Within PET-OMat-S (machine-learned potential), Fe5Ge (P-3m1) (biaxially strained by -1% in the (11-20) plane) is found to have a volume of 11.5 Å³/atom.
CdSe (R-3m) was studied in r2SCAN+D3(BJ), where its hole mass (harmonic mean over directions) equals 0.598 m_e. When CdSe (P63mc) is measured, the hole mass is 0.6 m_e.
Cd5Hg2STe6 (Cm) was studied in PET-OMat-S+D3(BJ) (machine-learned potential), where its lowest optical phonon at the zone centre (negative if imaginary) equals 18.66 cm⁻¹.
Within PET-OMAD-S (machine-learned potential), InGa3P2As2 (R3m) (P = 8 GPa) is found to have an elastic constant C44 of 28.47 GPa, a Poisson's ratio (Hill average) of 0.350, a longitudinal speed of sound in a polycrystal of 5.214 km/s, a transverse speed of sound in a polycrystal of 2.506 km/s and an elastic Debye temperature of 305.9 K.
Within rMGGAC, Au2ZnSiSe2Te2 (C2) is found to have a mean electron mass of 0.41 m_e.
Within rVV10, C28H14S2 (P-1) (remark: doubtful: the cell isn't fully relaxed) is found to have a hole mass (harmonic mean over directions) of 2.179 m_e.
CoSnF6 (I4/m) (AFM stacking of FM (110) layers) was studied in r2SCAN meta-GGA (remark: doubtful: the cells may differ in a second way, such as a distortion that only some of them made, so their differences needn't come from the stated change), where its calculated band gap equals 1.95 eV.
Be3SeTe2 (Cc) was studied in DFT (PBEsol), where its volume equals 20.3 Å³/atom.